Computed values

| Compound | Symmetry | System | Theory | Remark | Result |
|---|---|---|---|---|---|
| tetragonal strontium titanate | I4/mcm | platinum substituting for titanium (PtTi), charge +1, spin 1/2, about C1 symmetry, nucleus: O with 1 Pt at 1.93 Å, 1 Ti at 2.07 Å and 2 Sr at 2.65 to 2.68 Å, 1.93 Å from the atom with the most spin | PBEsol on HSE06 geometries | some of the distortion may be the host's own | ¹⁷O isotropic hyperfine coupling constant -4.68 MHz; electron–nuclear dipolar coupling constant T for ¹⁷O (A∥ = A_iso + 2T) -20.6 MHz; nuclear quadrupole coupling constant of ¹⁷O -6.41 MHz; net spin within the atom's Voronoi cell 0.138 electrons |
| one F guest atom on free-standing monolayer 1H-WS₂ with a top-and-bottom pair of V_S (closest possible) | - | - | r2SCAN+rVV10 | r2SCAN+rVV10 missed the one such barrier measured; bonds of the sheet break open | energy of the membrane-crossing transition state relative to the separated atom and sheet -1.13 eV; energy relative to ½ F₂ at the transition state for passing through -0.29 eV; energy at the transition state for passing through, with respect to adsorption on the pristine sheet 0.18 eV |
| A-type lanthanum oxide | - | pair made of an oxygen self-interstitial and an oxygen self-interstitial (Oᵢ–Oᵢ), charge -1, spin 1/2, about C1 symmetry, nucleus: O with 6 O at 2.41 to 2.65 Å and 6 La at 2.53 to 2.72 Å, part of the defect and with the most spin | hybrid DFT (HSE06) | this charge is never the stable one | p-orbital spin population in the atom's PAW sphere 0.630 electrons |
| gallium nitride (GaN) | - | pair made of cadmium substituting for gallium and iron substituting for gallium (CdGa–FeGa), charge -1, spin 5/2, about Cs symmetry, nucleus: Ga with 4 N at 1.94 to 1.95 Å, 3.17 Å from the atom with the most spin, mean of 2 alike, the higher in isotropic coupling's size of 2 such | hybrid DFT (HSE06) | - | ⁶⁹Ga nuclear quadrupole coupling eQV_zz/h 1.25 MHz; quadrupole asymmetry parameter 0.76; net spin within the atom's Voronoi cell 0.008 electrons; s-orbital spin population in the atom's PAW sphere 0.002 electrons; p-orbital spin population in the atom's PAW sphere 0.004 electrons; d-orbital spin population in the atom's PAW sphere 0.003 electrons |
| Pt(CH₂CHCH₂)₂* on Si-terminated PtSi(011) (b < a < c) at a preadsorbed I coverage of 5.7 nm⁻² | - | periodic surface cell of 1.58 square nanometres | RPBE//rev-vdW-DF2 | the same calculation in rev-vdW-DF2 missed its lab check on clean surfaces; the surface itself rearranges; the layer rearranges into a higher form than its reference, and a lower one may exist; an adsorbed state may be short-lived | ΔE_ads (negative for stable adsorption) 2.56 eV; change in E_ads with respect to the pristine surface (positive = less strongly bound) 4.97 eV |
| zircon (ZrSiO₄) | - | indium in an interstitial position (Inᵢ), minimum-energy geometry along the jump path | DFT (PBEsol) | a rival form or path lies close; not checked against measurements | relaxation volume ΔV_rel of the +3 charge state, Fermi energy at the valence band edge 17.4 Å^3; relaxation volume (charge state +3, electron reservoir at the CBM) 29.8 Å^3 |
| a-GaZnO (Ga:Zn = 1:5) | - | 11 non-hydroxyl O atoms (those within 4 Å of the defect) at interstitial H (charge -1; as a hydroxyl; nearest metals Ga at 2.4 Å, Zn at 2.6 Å, Zn at 2.7 Å, Zn at 2.8 Å and Zn at 2.8 Å) | DFT (r2SCAN) | not checked against measurements; a learned potential made the glass; metals trap two of the electrons, and in HSE06 such forms are almost never as stable as charge +1; includes a lasting rearrangement of the glass; without the cell's charged background, about 0.2 eV higher per unit of positive charge | average initial-state O 1s core-level binding energy shift relative to the same atoms in the defect-free structure -0.09 eV |
| hexagonal tungsten carbide (WC) | P6̄m2 | phosphorus in an interstitial position (Pᵢ), alternative low-energy site, P coordinated by 3 C, 1.68 Å from the nearest ideal C position | DFT (r2SCAN) | - | lowest of the three local vibrational mode energies of P (host atoms fixed) 64 meV; second-lowest of the three local vibrational mode energies of P (host atoms fixed) 73 meV; energy of the highest of the three local vibrational modes of P in a frozen host lattice 73 meV |
| silicon (Si) | - | pair made of a sulfur substitutional and chlorine in an interstitial position (S_Si–Clᵢ), charge 0, Cs symmetry, atom: the defect's S, with 2 Si as neighbours | DFT (r2SCAN) | - | Si–S–Si bond angle 133 degrees |
| Y–O bond cleavage in Y(OH)F(H₂O)-OY(OH)₂(H₂O) (a cluster model of Y₂O₃) by F⁻ in aqueous solution | - | 3 additional explicit waters, etchant concentration 1 mol/L, via initial coordination of the entering group to the metal | ωB97M-V/C-PCM//B3LYP-D4 | this method missed its lab check; rough, as its top isn't a saddle; the metal has fewer neighbors than in many solids, so may react far more easily than its film; the metal may hold too few waters; ωB97M-V's barriers on metals are below measured ones; forms with a further bridge, which can be much lower, were left out | Gibbs free energy of activation ΔG‡ at 25 °C for the greatest climb from the reactants or any previously reached minimum 47.8 kJ mol⁻¹; common logarithm of the transition-state theory (TST) rate per bond per second in 1 molar etchant at 25 °C 4.4 |
| AlN(101̄0) with each topmost Al capped by one NH₂ and each topmost N by one H | - | etch step *Al + *NH2 + HCl(g) + H2O(g) → *Al-Cl + H2O(g) + NH3(g) (HCl turning NH2 into NH3, with H2O as the proton's relay), lateral cell size: 0.93 nm² | r2SCAN+rVV10 | the saddle covers only a later part of the step | zero-point correction to the activation barrier (from the start of the path) -0.03 eV; zero-point energy difference, transition state minus isolated reactants 0.27 eV |
| gaseous SeH(NEt2) | - | name: (diethylamido)hydridoselenium | binary-encounter-Bethe (BEB) theory on G0W0 levels//ωB97X-D3(BJ) | this method missed its lab check | maximum total EI cross section 19.2 Å² |
| α-cristobalite SiO2(101) with 4.9 single silanols per nm² | - | reaction O-SiH2Me* + O3 → O-SiH2(OOOMe)* (oxidant's insertion; following O-H* + SiH3Me → O-SiH2Me* + H2; the grafted Si is bonded to one O of the surface), 1.63 nm² cell | transition-state theory on ωB97M-V//r2SCAN+rVV10 | not checked against measurements; a lower path may exist; one determinant describes ozone poorly | log10 k_ads→TS (k in s⁻¹) at 300 °C 0.6; log10 k_ads→TS (k in s⁻¹) at 400 °C 2.2 |
| ordered Hf₀.₅Zr₀.₅O₂ | Pc | pair made of tantalum substituting for hafnium and an oxygen self-interstitial (Ta_Hf–Oᵢ), ferroelectric orthorhombic phase with alternating (001) planes of Hf and Zr, q = +1, at the O site neighboring 2 Zr at 2.04–2.16 Å and 1 Hf at 2.13 Å | DFT (r2SCAN) | - | mean QTAIM charge q(O) of 2 atoms 3.8 Å from the centre of the defect -1.30 e; Bader charge on a single Hf atom at 3.9 Å from the defect centre 2.67 e |
| IrO(chd)* → Ir(chd)* + O* on the Ir(100) surface | - | chd: 1,3-cyclohexadiene | harmonic transition-state theory on r2SCAN+rVV10//rev-vdW-DF2 | the same calculation in rev-vdW-DF2 missed its lab check on barriers | log10 of the forward rate constant in s⁻¹ at 200 °C 6.2; log10 of the forward rate constant in s⁻¹ at 300 °C 7.4; log10 of the forward rate constant in s⁻¹ at 400 °C 8.2; lg(k_rev/s⁻¹) at 300 °C, site-normalised, unit coverages 5.1 |
| the gas-phase ligand exchange NbH2Cl3 + BH3 → NbH3Cl2 + BH2Cl | - | - | PBE0-D3(BJ)//ωB97X-D3(BJ) | not checked against measurements | heat of reaction ΔH at 298 K 28.2 kJ mol⁻¹ |
| bare Co(0001) surface | - | surface Co atom (bonded to 9 Co, and to C of the adsorbate; 0.1 Å above the adsorbate-free surface's top heavy atom; one of 3 alike) beside intact adsorbed CO, areal coverage of 1.19 per square nanometer | r2SCAN ΔSCF on r2SCAN+rVV10 geometries | about the mean of a spin-split line | Co 2p3/2 binding energy shift relative to the substrate peak -0.08 eV; initial-state Co 2p3/2 chemical shift referenced to the substrate signal -0.15 eV; final-state component of the Co 2p3/2 CLS (referenced to the substrate line) 0.07 eV |
| β-Ga2O3 | C2/m | Pd on Ga's site, octahedral Ga site, charge +1, no free-carrier scattering, 1e20 defects/cm³ | HSE06 (partly with r2SCAN force constants) + T-matrix and Boltzmann transport | the same calculation in r2SCAN missed its lab check on dopants that give free carriers; the defect's scattering is probably a little low; the longest shear waves are probably too slow | ⟨τph-def⁻¹⟩ at 1 THz (IFC perturbation only) 0.11 ns⁻¹ |
| hydroxylated bixbyite In₂O₃(111) with 3.4 bridging OH/nm² | - | reaction O-H* + O-In(NMe2)2* → (O)2In(NMe2)* + HNMe2 (later ligand exchange; following O-H* + In(NMe2)3 → O-In(NMe2)2* + HNMe2; the grafted In is bonded to two O of the surface), 1.78 nm² simulation cell | transition-state theory on ωB97M-V//r2SCAN+rVV10 | r2SCAN+rVV10 missed its lab check on barriers; the products lie above the transition state | log10 k (k in s⁻¹) at 100 °C 11.5; log10 k (k in s⁻¹) at 200 °C 11.8; log10 k (k in s⁻¹) at 300 °C 11.9; log10 k (k in s⁻¹) at 400 °C 12.1 |
| the gas-phase dissociation TaO(OH)(OtBu)2 → TaO(OtBu)2 + OH | - | - | B2GP-PLYP-D3(BJ)//ωB97X-D3(BJ) | not checked against measurements | dissociation energy at 0 K 5.53 eV |
| amorphous Al₂O₃ with 7.2 OH groups/nm² | - | C atom (in a molecule with no bond to the surface; bonded to H, 2 C and Hf; one of 10 alike) of intact adsorbed HfCp2Me2, areal coverage of 0.90 per square nanometer | HSE06 ΔSCF on r2SCAN+rVV10 geometries | its lab check passed, but had no case like this; one small patch, and a learned potential made the glass; the surface is metastable, as it has a lower form | binding energy Eb of the carbon 1s level with respect to the vacuum level of the surface without adsorbates (calibrated to one measured line) 289.35 eV |
| monoclinic hafnium oxide | P2₁/c | pair made of calcium substituting for hafnium and silicon substituting for hafnium (CaHf–SiHf), charge -1, spin 1/2, about C1 symmetry, nucleus: O with 1 Si at 1.83 Å and 2 Hf at 2.12 Å, 2.48 Å from the atom with the most spin | DD-PBE0 on HSE06 geometries | this charge is never the stable one | ¹⁷O isotropic hyperfine coupling constant -2.90 MHz; electron–nuclear dipolar coupling constant T for ¹⁷O (A∥ = A_iso + 2T) -3.35 MHz; nuclear quadrupole coupling constant of ¹⁷O -2.83 MHz; net spin within the atom's Voronoi cell 0.017 electrons |
| monoclinic ZrO2 | P21/c | Sc on Zr's site next to Sc on Zr's site, in its lowest form at each charge | hybrid DFT (HSE06) | the pair may not be bound; not checked against measurements | relaxation volume ΔV_rel of the -2 charge state, Fermi energy at the valence band edge 0.0 Å^3; relaxation volume (charge state -2, electron reservoir at the CBM) 1.1 Å^3; slope of defect formation energy vs. (001) biaxial tensile strain, charge state -2, Fermi level at VBM -82 meV/%; strain derivative of the defect formation energy under uniaxial tension along [100], charge state -2, Fermi level at the VBM -74 meV/% |
| hexagonal tantalum nitride (TaN) | P6̄2m | ε polymorph, pulled along [0001] with the five other stress components held at zero | RPBE | - | σ_true at 15% tensile strain 51.1 GPa; σ_true at 17.5% tensile strain 55.3 GPa |
| the gas-phase silylation Ru(C2H5)Cp(CO)2 + SiH2Cl2 → Ru(SiHCl2)Cp(CO)2 + C2H6 | - | - | transition-state theory with Eckart tunneling on PBE0-D3(BJ)//ωB97X-D3(BJ) | not checked against measurements; part of the path wasn't followed, so the barrier may be higher; a lower saddle may exist | decadic logarithm of the reaction rate constant in cm³ per molecule per second at 100 °C in the high-pressure limit -36.9; decadic logarithm of the reaction rate constant in cm³ per molecule per second at 200 °C in the high-pressure limit -32.4; decadic logarithm of the reaction rate constant in cm³ per molecule per second at 300 °C in the high-pressure limit -29.4; decadic logarithm of the reaction rate constant in cm³ per molecule per second at 400 °C in the high-pressure limit -27.3 |
| SiH₂CH₃ adsorbed on the Si-terminated TaSi₂(101̄2) surface precovered with 11.8 Si atoms/nm² | - | periodic surface cell of 1.53 square nanometres | RPBE//rev-vdW-DF2 | the same calculation in rev-vdW-DF2 missed its lab check on clean surfaces | formation energy relative to CH₄(g), SiH₄(g) and H₂(g) -0.17 eV; change in E_ads with respect to the pristine surface (positive = less strongly bound) -0.13 eV |
| a-InZnO (In:Zn = 1:5) | - | In atom (bonded to 5 O; to 6 O without the defect; 2.50 Å from the defect) at an O vacancy (charge 0; the missing O was bonded to 1 In and 3 Zn; nearest metals Zn at 1.7 Å, Zn at 1.7 Å, Zn at 1.7 Å, In at 2.5 Å and In at 3.4 Å) | DFT (r2SCAN) | not checked against measurements; a learned potential made the glass; with the core hole its sign may differ | In 1s binding energy shift in the initial-state approximation, relative to the In mean in the pristine film 0.05 eV; initial-state chemical shift of the In 1s XPS binding energy from the same atom's defect-free value 0.28 eV |
| a-InGaO (In:Ga = 2:1) | - | In atom (neighbours O at 2.06, 2.11, 2.15, 2.37 and 2.57 Å; H at 1.85 Å; nearest metal Ga at 3.28 Å; 1.85 Å from the defect) at interstitial H (charge -1; as H on metal; nearest metals In at 1.9 Å, In at 1.9 Å, Ga at 2.6 Å, In at 3.2 Å and Ga at 3.3 Å) | DFT (r2SCAN) | not checked against measurements; a learned potential made the glass; usually not the lowest form at this charge; includes a lasting rearrangement of the glass; without the cell's charged background, about 0.2 eV higher per unit of positive charge; with the core hole its sign may differ | In 1s binding energy shift in the initial-state approximation, relative to the In mean in the pristine film -0.08 eV; initial-state chemical shift of the In 1s XPS binding energy from the same atom's defect-free value -0.12 eV |
| TiB2 | P6/mmm | C trapped at a vacancy of B, C next to 3 B | RPBE on rescaled r2SCAN geometries | not checked against measurements | ZPE-uncorrected E_bind(C_i–vacancy) with attraction taken as positive 7.58 eV; energy released when the vacancy captures an interstitial C atom (positive if exothermic, with r²SCAN zero-point correction) 7.62 eV |
| solid Al3(C6H18PSi2)3H6 (C6H18PSi2 has SMILES C[Si](C)(C)[P-][Si](C)(C)C) | - | molecular crystal, space group P63 | r2SCAN-D4//rev-vdW-DF2 | the same calculation in rev-vdW-DF2 missed its lab check on differences between like compounds; melting and decomposition are ignored; this method overstates metal-organics' vapor pressures, on average over tenfold | log10 of the vapor pressure in Pa at 25 °C -5.6; log10 of the vapor pressure in Pa at 200 °C 3.4; log10 of the vapor pressure in Pa at 250 °C 4.9; log10 of the vapor pressure in Pa at 300 °C 6.0; sublimation point at 1 Torr 436 K |
| amorphous InGaZnO₄ with 6.9 OH/nm² | - | band of the bend of OH bonded to In and Zr (the 2nd highest in wavenumber of 3 such; one mode per cell) at the reacting site after the step O-ZrCl3* + H2O → O-ZrCl2(OH)* + HCl (earlier: ZrCl4 binds at O-H and loses Cl as HCl), slab model with a cell area of 1.2 nm² | DFT (PBEsol) | such values missed their lab check in r2SCAN+rVV10; one small patch, and a learned potential made the glass; other bonds also changed, which the equation doesn't show; the product may have lower forms | harmonic frequency 950 cm-1 |
| HfO₂ in the tetragonal P42/nmc structure with Gd replacing 12.5% of the cations and F replacing 6.25% of the anions | - | 0 GPa, Hf₂₈Gd₄O₆₀F₄ quasirandom supercell, single configuration | hybrid DFT (HSE06) | the same calculation in r2SCAN+rVV10 missed its lab check; the tetragonal cell is distorted, and is tetragonal only on average | mean static k value at fixed strain 34.6; lowest principal static dielectric constant at constant strain 21.1; intermediate principal value of the clamped static dielectric tensor 38.6; highest principal static k value at fixed strain 44.1 |